* Hf2SiGeO8 [Cmmm]: GGA-PBEsol formation energy per atom -2.86 eV/atom
* rhombohedral CaCu2In [R-3m]: r²SCAN formation energy per atom -0.21 eV/atom